A C atom (bonded to 3 H and Si; C-Si 1.86 Å; one of 2 alike) of intact adsorbed SiMe3(NMe2) on Ru(0001), with a quarter layer of O in hcp hollows (2×2) (coverage 0.99 per nm²) was studied in r²SCAN ΔSCF on r²SCAN+rVV10 geometries (remark: not checked against measurements; the hole is probably overscreened in this small cell), where its core-level C 1s binding-energy shift (relative to C bonded to 3 H and Si in gaseous SiMe3(NMe2), after adding the adsorbate-free surface's work function) equals -0.14 eV.

Within DFT (PBEsol), the Ba₄Zr₃O₁₀ member of the Ruddlesden-Popper homologous series ((001) film, in-plane biaxial strain of 0%, space group No. 64 (Cmce), axes of the ideal parent RP cell, a ≤ b) (remark: not checked against measurements; its symmetry isn't settled) is found to have a lattice parameter a of 4.182 Å, a b-axis length of 4.182 Å, a lattice constant c of 29.985 Å, a unit-cell volume per formula unit (V/Z) of 262.25 Å³ and a ⟨B–X–B⟩ angle (B = octahedral cation, X = bridging anion) of 174.2 degrees.

Within DFT (r2SCAN), a vacancy–H defect pair (V_W–Hᵢ) in 2H-WS₂ (2H polytype, at the measured lattice, charge -1, Cs symmetry, atom: the defect's H, with 1 S as neighbours) (remark: the ground state's spin is unsure) is found to have a maximum eigenvalue of the atom's 3×3 on-site Hessian block (all other atoms frozen) of 23.7 eV/Å², an intermediate principal value of the onsite force-constant tensor Φ_ii (all other atoms clamped) of 1.80 eV/Å², a minimum principal value of the onsite force-constant tensor Φ_ii (all other atoms clamped) of 1.68 eV/Å² and an E_ZP(H) − E_ZP(D) in the harmonic approximation of 70 meV.

Within DFT (r2SCAN), a Zn atom (bonded to 4 O; 3.64 Å from the defect) at an O vacancy (charge 0; the missing O was bonded to 1 Ga and 2 Zn; nearest metals Zn at 1.6 Å, Ga at 1.6 Å, Zn at 2.1 Å, Zn at 3.3 Å and Ga at 3.3 Å) in amorphous 1:1:2 indium-gallium-zinc oxide (remark: not checked against measurements; a learned potential made the glass; includes a lasting rearrangement of the glass; with the core hole its sign may differ) is found to have an initial-state Zn 1s core-level binding energy shift relative to the Zn average in the defect-free film of 0.37 eV and an initial-state zinc 1s core-electron binding energy minus that of the same atom without the defect of 0.44 eV.

A Ga–F defect pair (Ga_Zr–Fᵢ) in monoclinic ZrO₂ [P2₁/c] (charge 0, on the O site with 3 Zr at 2.05 to 2.16 Å, atom: O with 1 Ga at 2.00 Å and 3 Zr at 2.23 to 2.36 Å, 2.0 Å from the defect) was studied in PBEsol ΔSCF on r²SCAN geometries (remark: such values missed their lab check), where its oxygen 1s core-electron binding energy minus its value at the same site in the defect-free lattice equals 0.08 eV and its O 1s BE shift referenced to the mean over O sites in the pristine host equals 0.30 eV.

Within r²SCAN+rVV10, the reaction O-H* + Si(OMe)4 + H2O → O-Si(OMe)3* + MeOH + H2O (first ligand exchange) on α-cristobalite SiO2(101) with 4.9 single silanols per nm² (1.63 nm² cell) is found to have a change in slab dipole per cell along the outward normal from before to after the step, once any volatile product has left of 0.58 e Å.

an added Hf atom in a-Ni₅₀Ta₅₀ (initially placed in the largest voids and relaxed, averaged over sites) was studied in DFT (r2SCAN) (remark: this method missed its lab check; a learned potential made the glass; other atoms move most in some hops; single hops understate the barrier to diffusion), where its E_m of the easiest single hop equals 1.79 eV.

Within HSE06 ΔSCF on r²SCAN+rVV10 geometries, an O atom (in C5H7O2; bonded to C, and to Al of the surface; accepting an H bond from O; one of 2 alike) of reacted acetylacetone (enol) (split into C5H7O2 (on Al) and H (on O)) on clean α-Al₂O₃(11̄02) surface (adsorption density 0.82 nm⁻²) (remark: other products may be lower) is found to have an E_B(O 1s) (adsorbate-free surface E_vac = 0, calibrated to one experimental line) of 536.91 eV and an O 1s BE shift from the substrate signal of 1.00 eV.

Fe replacing Al (FeAl) in AuAl₂ [Fm3̄m] (chemical potentials bounded by the elemental phases or spontaneous vacancy formation, competing compounds not considered) was studied in optB86b-vdW on r²SCAN geometries (remark: not checked against measurements), where its Fe impurity formation energy in the Au-rich limit, referenced to bulk Fe equals 1.05 eV and its Fe impurity formation energy in the Al-rich limit, referenced to bulk Fe equals 1.71 eV.

A Mg–Zn defect pair (MgIn–ZnIn) in bixbyite In₂O₃ (charge -1, spin 1/2, on the In site with 6 O at a mean 2.18 Å and the In site with 6 O at a mean 2.19 Å, about C1 symmetry, nucleus: In with 6 O at 2.14 to 2.26 Å, 2.26 Å from the atom with the most spin) was studied in hybrid DFT (HSE06) (remark: this charge is never the stable one), where its indium-115 quadrupole coupling constant eQV_zz/h equals 171 MHz, its asymmetry parameter of the electric-field-gradient (EFG) tensor equals 0.75, its net unpaired spin inside the atomic Voronoi polyhedron equals -0.005 electrons, its s-projected spin magnetization within the atom's PAW sphere equals -0.003 electrons, its integrated p spin density inside the atomic PAW sphere equals -0.005 electrons and its N_d↑ − N_d↓ in the atom's PAW sphere equals -0.001 electrons.

An O atom (neighbours Ga at 1.90 Å (which has 4 O), Ga at 1.90 Å (5 O), Ga at 2.12 Å (5 O), Zn at 2.14 Å (4 O); 3.09 Å from the defect) at an O vacancy (charge +2; the missing O was bonded to 3 Ga and 1 Zn; nearest metals Ga at 2.1 Å, Ga at 2.3 Å, Ga at 2.8 Å, Zn at 2.9 Å and Ga at 3.1 Å) in amorphous Ga-Zn oxide (Ga:Zn = 5:1) was studied in r²SCAN with a full core hole (remark: such values missed their lab check; a learned potential made the glass; includes a lasting rearrangement of the glass), where its change in oxygen K-edge X-ray absorption onset energy from that of the same atom without the defect equals 0.33 eV and its O K-edge XAS centroid shift vs. the same atom in the defect-free structure equals 0.02 eV.

Within r²SCAN+rVV10//rev-vdW-DF2, an adlayer of ZrCp on Al-terminated D023-ZrAl3(110) (in-plane cell area 2.45 nm²) (remark: not checked against measurements; a forced packing, past saturation) is found to have a ΔE_f per adsorbate at 4.9 nm^-2 vs. Zr(s), CH₄(g), H₂(g), mean of 5.11 eV.

the aqueous oxidation of the Ge-H bond of GeH2(SiH3)-H (a cluster model of SiGe) by H2O2 with F⁻ (3 further explicit waters, etchant at 1 mol/L, its parts already together, one-step oxidation) was studied in ωB97M-V/C-PCM//B3LYP-D4 (remark: this method missed its lab check), where its ΔG(separated reactants → reactant complex) at 25 °C equals 36.7 kJ/mol and its ΔG_PC relative to isolated reactants (T = 25 °C) equals -329.7 kJ/mol.

Within PBE0-D3(BJ)//ωB97X-D3(BJ), the reactant complex of the gas-phase reaction Al(CH3CH(CH3)O)(CH3)2 + Si(NH2)(OSiH3)3 → Al(CH3CH(CH3)O)(CH3)(NH2) + Si(CH3)(OSiH3)3 (singlet; second reactant: a molecular model of an amino group on oxide; surface modeled: silicon oxynitride) (remark: not checked against measurements) is found to have an enthalpy relative to the separated reactants at 298 K of -111.4 kJ/mol.

the aqueous conversion of [Mo(C6H4O2)(OH)2(H2O)2] (distorted octahedral, triplet, ligand bound by 2 phenolic O) to [MoO(C6H4O2)(H2O)2] (square pyramidal, singlet, ligand bound by 2 phenolic O) (balanced by liquid water; ligand, in any protonation state: catecholate) was studied in r²SCAN-D4/SMD//B3LYP-D4 with no outer waters (remark: not checked against measurements), where its standard Gibbs energy change at 25 °C equals 43.3 kJ/mol.

Within RPBE on rescaled r²SCAN geometries, an isolated [001] nanowire with a diameter of 0.86 nm, made of PdSi [Pnma] (24-atom Pd₁₂Si₁₂ repeat unit) (remark: partly reconstructed from the ideal cut) is found to have a N(E_F) of 0.380 states/(eV atom).

Na on Ge's site in diamond-cubic Ge [Fd-3m] (charge -3, Na relaxed off the site, like an interstitial beside a vacancy) was studied in DFT (r2SCAN), where its Na off-site displacement Δr equals 1.11 Å.

Vacancy-mediated migration of La in MoN [Pnma] (substituting for Mo, with an Mo vacancy partner, cell setting b < c < a, rich conditions bounded by the elemental phases or by spontaneous vacancy formation, other compounds neglected) was studied in PBEsol on r²SCAN geometries (remark: the same calculation in r2SCAN missed its lab check; the perfect host can distort, which makes this less sure; a structure wasn't relaxed in its final electronic state; diffusion in real samples may be far faster), where its E_a for diffusion, equilibrium c_v, Mo-rich equals 3.29 eV and its E_a for diffusion, equilibrium c_v, N-rich equals 2.22 eV.

Within hybrid DFT (HSE06), the V_O+H complex in a-InGeO with In:Ge = 5:1 (remark: a learned potential made the glass; not checked against measurements) is found to have a σ over sites of the H insertion energy per atom, from H₂ gas into the vacancy, empty charge state 0, filled charge state +1, E_F = CBM of 0.30 eV and a σ over sites of the H insertion energy per atom, from H₂ gas into the vacancy, empty charge state +2, filled charge state +1, E_F = CBM of 0.43 eV.

Ti₂AlN [P6₃/mmc] (MAX-phase structure under uniaxial tensile stress along [0001], lateral and shear stresses relaxed to zero) was studied in DFT (r2SCAN), where its transverse strain ε_[21̄1̄0] under an applied tensile strain of 15% equals -1.9 %, its transverse strain ε_[21̄1̄0] under an applied tensile strain of 17.5% equals -2.0 %, its transverse strain ε_[21̄1̄0] under an applied tensile strain of 20% equals -2.1 %, its transverse strain ε_[21̄1̄0] under an applied tensile strain of 22.5% equals -2.1 % and its transverse strain ε_[21̄1̄0] under an applied tensile strain of 25% equals -2.2 %.

Within r²SCAN+rVV10 on rescaled r²SCAN geometries, one Cl atom captured by the Ta monovacancy in TaSi₂ [P6₂22] (Cl coordination: 5 Si + 1 Ta) (remark: not checked against measurements) is found to have an interstitial Cl–vacancy binding energy without zero-point correction (positive = attractive) of 4.24 eV and an energy released when the vacancy captures an interstitial Cl atom (positive if exothermic, with r²SCAN zero-point correction) of 4.24 eV.

the entrance-channel complex of the gas-phase ZrHF₃ + AlH₃ → ZrH₂F₂ + AlH₂F exchange reaction (S = 0) was studied in ωB97X-D3(BJ), where its Zr–F distance (bond broken in the reaction) equals 1.90 Å, its bond order (Mayer) of the Zr–F bond broken on going from reactants to products equals 0.94, its Al–H distance (bond broken in the reaction) equals 1.66 Å, its bond order (Mayer) of the Al–H bond broken on going from reactants to products equals 0.65, its zirconium–hydrogen distance for the bond that the reaction forms equals 2.16 Å and its Zr-H MBO (bond formed on reaction) equals 0.29.

Within PBEsol on HSE06 geometries, a C–Ge defect pair (CSi–GeSi) in β-Si₃N₄ (charge -1, spin 1/2, about C1 symmetry, nucleus: Si with 4 N at 1.73 to 1.75 Å, 2.71 Å from the atom with the most spin) is found to have a net unpaired spin inside the atomic Voronoi polyhedron of 0.017 electrons.

Within optB88-vdW//rev-vdW-DF2, the reaction AlH2(acac)* → AlH2* + acac* on Al/Cu-terminated η2-CuAl(001) (axes b < c < a) (acac: acetylacetonate) (remark: the same calculation in rev-vdW-DF2 missed its lab check; no saddle was found on the path) is found to have an energy barrier of the proposed pathway from the adsorbed reactant of 1.44 eV and a top of the proposed energy profile, with the gas-phase reactant as the zero of energy of -1.45 eV.

Within PBEsol on r²SCAN geometries, vacancy-mediated migration of Bi in Ru₂Al₃ [I4/mmm] (initial configuration Bi on Ru site plus V(Ru), ground-state pair has Bi shifted to the Al site) (remark: not checked against measurements; the host rearranges differently round the pair and the lone vacancy) is found to have an impurity–vacancy binding energy (positive if attractive) of 0.72 eV.

the reaction Al(CH3CH(CH2)CH3)3(g) + Ru(CO)5(g) → RuAl(s) + 3 CH3C(CH2)CH3(g) + 5 CO(g) + 3/2 H2(g) was studied in CCSD(T) with measured sublimation enthalpies and rev-vdW-DF2's formation energy of the solid, where its enthalpy change of the reaction at 298 K equals 2.47 eV.

An O atom (bonded to 2 In and 2 Zn; 3.50 Å from the defect) at an O vacancy (charge +2; the missing O was bonded to 3 In; nearest metals In at 2.5 Å, In at 2.6 Å, In at 3.0 Å, Zn at 3.2 Å and Zn at 3.4 Å) in amorphous 3:1:2 indium-gallium-zinc oxide was studied in DFT (r2SCAN) (remark: not checked against measurements; a learned potential made the glass; without the cell's charged background, about 0.2 eV higher per unit of positive charge; with the core hole its sign may differ), where its initial-state O 1s core-level binding energy shift relative to the O average in the defect-free film equals -0.12 eV and its initial-state oxygen 1s core-electron binding energy minus that of the same atom without the defect equals -0.02 eV.

A C atom (in C6H6N; bonded to H and 2 C; one of 5 alike) of the adsorbed product of the step NH2* + aniline → NHPh* + NH3 on GaN(101̄0) fully covered with Ga-NH₂ and N-H groups (one NH₂ per top Ga, one H per top N) (adsorption density 1.01 nm⁻²) was studied in r²SCAN ΔSCF on r²SCAN+rVV10 geometries (remark: not checked against measurements; the product may have lower forms), where its core-level C 1s binding-energy shift (relative to C bonded to H and 2 C in gaseous aniline, C-C 1.39 to 1.40 Å) equals -1.67 eV, its initial-state part of the C 1s shift (relative to C bonded to H and 2 C in gaseous aniline, C-C 1.39 to 1.40 Å) equals -0.42 eV and its final-state (screening) part of the C 1s shift (relative to C bonded to H and 2 C in gaseous aniline, C-C 1.39 to 1.40 Å) equals -1.25 eV.

Within DD-PBE0 on HSE06 geometries, an Al–Al defect pair (AlSi–AlSi) in sinoite (Si₂N₂O) (charge +1, spin 3/2, about C1 symmetry, nucleus: O with 2 Si at 1.61 to 1.65 Å, 4.16 Å from the atom with the most spin) is found to have an isotropic hyperfine interaction with the oxygen-17 nucleus of -4.38 MHz, an electron–nuclear dipolar coupling constant T for ¹⁷O (A∥ = A_iso + 2T) of -1.75 MHz, a quadrupolar coupling constant χ of oxygen-17 of -5.19 MHz and a net unpaired spin inside the atomic Voronoi polyhedron of 0.027 electrons.

interstitial P in the subsurface of Si-terminated IrSi(011) (a, b, c labelled so that b < a < c, 1.3 P atoms per square nanometre, most stable site 2.15 to 4.3 Å beneath the surface) was studied in r²SCAN+rVV10 on rescaled rev-vdW-DF2 geometries (remark: the same calculation in rev-vdW-DF2 missed its lab check on pure metals; a whole plane shifted sideways, so it may depend on the slab's size), where its energy change on absorbing one phosphorus atom from PH₃ gas, leaving 3/2 H₂ in the gas phase (negative if energy is released) equals 2.06 eV and its energy relative to adsorbed P equals 2.89 eV.

Within ωB97M-V/SMD//B3LYP-D4, breaking of the Si-O bond of SiH₃-OH by the OH⁻ anion in aqueous medium (with 3 extra explicit water molecules and 1 M etchant, via an associative route) (remark: this method missed its lab check) is found to have a ΔE‡_elec(gas) contribution to ΔG‡ (25 °C) of 52.9 kJ/mol, a solvation part of ΔG_act (continuum model, T = 25 °C) of -4.5 kJ/mol, a zero-point vibrational energy (ZPVE) contribution to the Gibbs energy of activation at 25 °C of -1.9 kJ/mol, a thermal enthalpy term in the activation free energy at 25 °C of -3.5 kJ/mol and a contribution of the entropy of activation to ΔG‡ at 25 °C (−TΔS‡) of 7.4 kJ/mol.

Sr replacing Ga (SrGa) in beta-Ga₂O₃ (charge 0, spin 1/2, on the Ga site with 6 O at a mean 2.00 Å, about C1 symmetry, nucleus: Ga with 6 O at 1.93 to 2.09 Å, 2.09 Å from the atom with the most spin) was studied in DD-PBE0 on HSE06 geometries (remark: a lower, rearranged state exists; the sign means little, as η is near 1), where its e²qQ/h for ⁶⁹Ga equals -15.3 MHz.